Simulation summary

Crystal & Functional & Remark & Adsorption energy from the free atom (negative if bound) [eV] \\
\hline
a single In adatom on Al(110) & RPBE & the same calculation in r2SCAN+rVV10 missed its lab check on metal adatoms & -2.452 \\